Crystal & Space group & Theory & net magnetization [μB/atom] \\
\hline
NiZr3B3 & Cmcm & r2SCAN meta-GGA & 0.00 \\